DFT results

At the HSE06 level, Ba2Sb2O7 (space group #74) (with the lattice vectors of Sr2Sb2O7) shows a lowest Γ-point phonon frequency excluding acoustic modes (imaginary reported as negative) of 54.06 cm⁻¹.
According to MACE-MPA-0 (machine-learned potential), CuIn2AsSe2 (space group I-4m2) has a lowest Γ-point phonon frequency excluding acoustic modes (imaginary reported as negative) of 47.88 cm⁻¹.